Calculated properties

crystal  space group  system  theory  mean atomic volume [Å^3/atom]
Zr3Mo  Imma  -  DFT-HSE06  20.9
B₅P₂AsBi₂  No. 5  -  PET-OMat-S (machine-learned potential)  15.3
MgPt5As  P4/mmm  -  DFT-PBEsol  15.6
niobium gallium carbide  No. 166  -  DFT-r2SCAN  14.6
ScNbO4  F-43m  -  r2SCAN+D3(BJ)-ATM  28.3
ordered Mo₃Ge₀.₅Si₀.₅  No. 200  -  TPSS  14.8
K₅NCl₂  No. 166  -  PET-MAD-S 1.6 (machine-learned potential)  30.5
Ga₆AgBa  No. 123  -  vdW-DF3-opt2  21.1
Sr₄AsBiO  No. 107  -  DFT-r2SCAN  29.9
Ga₂In₅P₅As₂  No. 160  ε_biax = +1.5% in the (0001) plane  PET-MAD-S 1.6 (machine-learned potential)  25.4
CaMnRhP2  I-4m2  +1% uniaxial strain along [100]  mBEEF  15.7
ordered Ga₀.₂Al₀.₈P  No. 44  -  GFN1-xTB (tight binding)  21.6